| crystal | functional | remark | reaction energy E_rxn, non-interacting separate adsorbates [eV] |
|---|---|---|---|
| SiBr4(ads) → SiBr3(ads) + Br(ads) on Si-terminated Mo3Si(110) | optB88-vdW//rev-vdW-DF2 | not checked against measurements | -1.57 |